1. bare, unpassivated amorphous InGaZnO4, surface Zn atom (bonded to 3 O, and to Cl of the adsorbate; 0.8 Å below the adsorbate-free surface's top heavy atom; one of 2 alike) beside reacted Cl2 (split into Cl (on Zn) and Cl (on O and Zn)), surface coverage 0.86 nm⁻²: PBEsol ΔSCF on r²SCAN+rVV10 geometries (remark: its lab check passed, but had no case like this; one small patch, and a learned potential made the glass; other products may be lower) Zn 2p3/2 BE shift from the substrate signal 0.86 eV
2. hydroxylated wz-ZnO(0001) (5.6 μ-OH nm⁻²), surface Zn atom (bonded to 4 O, and to O of the adsorbate; 1.1 Å below the adsorbate-free surface's top heavy atom) beside intact adsorbed MoO2Cl2, surface coverage 0.92 nm⁻²: r²SCAN ΔSCF on r²SCAN+rVV10 geometries (remark: its lab check passed, but had no case like this; the slab has an unscreened polarization field; partly dissociated, with a bond stretched by over 18%; the slab's own field lowers the top's lines by roughly 0.2 eV against the substrate's; a bond of the surface opens) Zn 2p3/2 BE shift from the substrate signal 0.10 eV, Zn 2p3/2 CLS in the initial-state approximation, relative to the substrate peak -0.13 eV